{"formula": "Mg26PdSe27", "sg": "Fm-3m", "xc": "B3LYP", "ρ_calc [g cm⁻³]": 4.19, "E_hull (compound itself excluded from the hull) [meV/atom]": 143}
{"formula": "Ta5GaB2", "sg": "I4/mcm", "xc": "r2SCAN", "ρ_calc [g cm⁻³]": 14.50, "E_hull (compound itself excluded from the hull) [meV/atom]": 19, "crystal binding energy relative to isolated atoms [eV atom⁻¹]": 7.45, "DOS at EF [per eV per atom]": 0.41}